DFT results

* Cm(CO3)2 (space group Cc): HSE computed least direct gap 0.84 eV
* BaCN2 (space group Pnma): HSE computed least direct gap 4.60 eV, computed band gap with spin-orbit coupling 4.43 eV
* Rb3NaAu2P2 (space group Pm): HSE computed least direct gap 1.41 eV, computed band gap with spin-orbit coupling 1.27 eV, computed least direct gap with spin-orbit coupling 1.35 eV
* BaYGe4N7 (space group P63mc): HSE computed least direct gap 2.84 eV, computed band gap with spin-orbit coupling 2.84 eV
* YCuS2 (space group P3m1): HSE computed least direct gap 3.04 eV, computed band gap with spin-orbit coupling 2.33 eV
* Bi2Te2O7 (space group C2/m): HSE computed least direct gap 4.16 eV, computed band gap with spin-orbit coupling 3.40 eV, computed least direct gap with spin-orbit coupling 3.88 eV
* Cs2CoRhS4 (space group Fddd): HSE computed least direct gap 1.13 eV
* AlCl3 (space group R-3): r²SCAN+rVV10 computed least direct gap 6.14 eV
* CaPtF6 (space group R-3): GW (G0W0@r²SCAN) computed least direct gap 7.10 eV, quasiparticle weight at valence top 0.80, quasiparticle weight at conduction bottom 0.82, computed band gap with spin-orbit coupling 6.85 eV, computed least direct gap with spin-orbit coupling 6.91 eV
* Lu4O4Se3 (space group Amm2): HSE computed least direct gap 1.80 eV, computed band gap with spin-orbit coupling 1.78 eV
* CuPaS3 (space group Cmcm): HSE computed least direct gap 1.09 eV, computed band gap with spin-orbit coupling 0.78 eV, computed least direct gap with spin-orbit coupling 0.97 eV
* Tl3CeBr7 (space group Cm): r²SCAN+rVV10 computed least direct gap 0.84 eV, computed band gap with spin-orbit coupling 0.72 eV